| Formula | Symmetry | System | Theory | Remark | Result |
|---|---|---|---|---|---|
| V_O + H near the interface of a-HfO2 on a-Al2O3 | - | 0.9 Å deep in a-Al2O3, measured from interface 1 | HSE06 | one site in one model; a lower structure may be missing; the passivant doesn't stay bonded at the defect; includes a wider rearrangement of the stack; its depth differs with its charge; not checked against measurements | E_b(H) at constant q = +2 (vs. free H atom, E_b > 0 means bound) 0.96 eV |
| BN | F-43m | Nb on B's site | DD-RSH-CAM | less sure for a partly filled d or f shell | (2+/+) charge transition level above the VBM 2.22 eV; (2+/+) charge transition level below the CBM 4.32 eV; (+/0) charge transition level above the VBM 3.75 eV; (+/0) charge transition level below the CBM 2.79 eV |
| a-In–Ga–Zn–O with cation ratio In:Ga:Zn = 10:1:1 | - | In atom (bonded to 5 O at 2.09 to 2.22 Å), undefected host, quenched structure no. 7 | HSE06 on r2SCAN geometries | such values missed their lab check, which had only other elements; a learned potential made the glass | indium-115 quadrupolar coupling C_Q -220 MHz |
| interstitial Si near the interface of HfO2/SiO2 on Si(001) | - | 1.3 Å into the amorphous HfO2 from interface 2, the first interface of SiO2 with HfO2, bonded to 1 Hf + 3 O at charge +2, bonded to 3 O + 1 Si at charge 0 | r²SCAN | one site in one model; one charge is only metastable; the glass itself may hold the carrier; includes a wider rearrangement of the stack; its depth differs with its charge; the same calculation in HSE06 missed its lab check | energy of the +1/0 charge transition level above the valence-band maximum of silicon 0.94 eV |
| pristine ruthenium (0001) substrate | - | W atom (in C5O5W; bonded to 5 C, and to 3 Ru of the surface) of the adsorbed product of the step W(CO)6 → W(CO)5* + CO*, surface coverage 0.99 nm⁻² | r2SCAN+rVV10 | the product may have lower forms | minimum bond distance r_min(W–C) 2.02 Å; maximum bond distance r_max(W–C) 2.20 Å; shortest adsorbate–surface W–Ru distance 2.64 Å; longest W–Ru(surf) bond length 3.23 Å; z coordinate relative to the highest non-hydrogen atom of the slab without adsorbate 2.2 Å |
| an antiparallel bilayer of MgBr2 sliding from AbC AcB to AbC BaC stacking | - | sites lettered from the bottom, anions in capitals | LDA | not checked against measurements; the LDA lacks long-range dispersion | interlayer adhesion energy 6.95 meV Å⁻² |
| Cl at the Al site of the Σ3 (112) symmetric tilt grain boundary about [1-10] in L1₂ Al3Sc | - | 0.61 at/nm² of solute | r²SCAN | not checked against measurements | lowest segregation energy relative to the same kind of site in bulk Al3Sc (negative if bound) -1.52 eV |
| interstitial oxygen near the SiO2/Si(111) heterointerface | - | bonded to 2 Si (charge 0) or 2 Si (charge -2), 0.5 Å into Si from interface 2 | TASK | one site in one model; shallow levels aren't counted | thermodynamically stable charge state across the entire band gap of Si 0.00 e |
| elementary step C2H6* → C2H5* + H* on the Al/Cu-terminated θ-CuAl2(101) surface | - | - | optB88-vdW//rev-vdW-DF2 | the same calculation in rev-vdW-DF2 missed its lab check | intrinsic activation energy of the surface step, from the adsorbed reactant 1.63 eV; TS energy vs. gas-phase reactant 1.38 eV |
| CH3 adsorbed on the Si-terminated (011) surface of MnP-type RhSi (axes b < a < c) with 12.6 Si per nm² adsorbed beforehand | - | supercell area of 1.58 nm² | RPBE//rev-vdW-DF2 | the same calculation in rev-vdW-DF2 missed its lab check on clean surfaces; the search may have missed a lower arrangement of the layer | energy of adsorption (negative = exothermic) -2.30 eV; change in E_ads with respect to the pristine surface (positive = less strongly bound) -0.05 eV |
| amorphous InGaZnO4 | - | reaction Ga-O + CH3OH → Ga-OCH3 + H-O of one molecule with one Ga-O bond, at one 2.01 Å bond picked as typical, with the attacked Ga bonded to 5 O, and the leaving O to 2 Ga and 2 Zn at angles of 89°, 106° and 126° to the bond | PBE0-D3(BJ) on r2SCAN+rVV10 geometries | a learned potential made the glass; the molecule falls apart with no barrier | computed HOMO–LUMO gap of the product cell at Γ 3.40 eV |
| AlSc | Pm-3m | solute Co atoms, chemical potentials bounded by the elemental phases or spontaneous vacancy formation, competing compounds not considered | RPBE on r2SCAN geometries | the same calculation in r2SCAN missed its lab check; may not be converged with the cell's size; this route is in doubt | equilibrium E_a for Sc-vacancy-assisted diffusion from the ground-state site, Sc-rich 3.68 eV; Al-rich equilibrium activation enthalpy of diffusion via V_Sc, with its most stable site as the zero of energy 1.36 eV |
| monoclinic HfO2 | P2_1/c | complex of the H interstitial and substitutional Sr on the Hf site (H_i–Sr_Hf), charge 0, spin 1/2, about C1 symmetry, nucleus: O with 1 O at 2.08 Å and 4 Hf at 2.18 to 2.44 Å, 2.08 Å from the atom with the most spin | r2SCAN on HSE06 geometries | this charge is never the stable one; in a test radical the isotropic part was over 25% off the all-electron value | ¹⁷O isotropic hyperfine coupling constant -98.8 MHz; electron–nuclear dipolar coupling constant T for ¹⁷O (A∥ = A_iso + 2T) -65.7 MHz |
| (0001) face of 4H-SiC with one hydrogen atom bonded to every surface silicon atom | - | etch step (*C)SiF3 + HF(g) → *CH + SiF4(g) (HF breaking the last Si-C back bond; once the site has reacted with 2 HF), cell area 0.98 nm² | rev-vdW-DF2//r2SCAN+rVV10 | r2SCAN+rVV10 missed its lab check on barriers; a higher saddle may lie on the way; on the hexagonally stacked one of this polytype's two terraces; other bonds change too; the saddle covers only a later part of the step | forward barrier from the adsorbed state 1.27 eV; TS energy relative to isolated reactants 1.07 eV |
| ZrHfO4 | Pc | complex of substitutional Al on the Zr site and substitutional Al on the Hf site (Al_Zr–Al_Hf), polar orthorhombic phase, Hf and Zr in alternate (001) planes, charge -1, spin 1/2, about C1 symmetry, nucleus: O with 1 Al at 1.99 Å, 1 Zr at 2.40 Å and 1 Hf at 2.42 Å, with the most spin | HSE06 | this charge is never the stable one | ¹⁷O isotropic hyperfine coupling constant -50.0 MHz; electron–nuclear dipolar coupling constant T for ¹⁷O (A∥ = A_iso + 2T) -125 MHz; nuclear quadrupole coupling constant of ¹⁷O -13.6 MHz; asymmetry parameter η 0.24; net unpaired spin inside the atomic Voronoi polyhedron 0.835 electrons; site-projected net spin of s character (PAW sphere) 0.012 electrons |
| HfO2 on InGa3Zn2O8 (both amorphous) | - | O atom (bonded to 1 Ga at 1.86 Å, 1 Hf at 2.08 Å and 1 In at 2.12 Å; 2.1 Å from the defect's centre; 1.8 Å into the amorphous InGa3Zn2O8 from the interface) at a Ga vacancy with added 3 H (charge +3; spin moment 1 μB; 2.4 Å into the amorphous InGa3Zn2O8 from the interface) in a stack | HSE06 ΔSCF | atoms' shifts narrowly missed their lab check; one small model of the interface; the mean of any spin-split line; includes a wider rearrangement of the stack; an unsure alignment; atoms move off their sites | O 1s BE shift vs. the same atom without the defect 0.74 eV |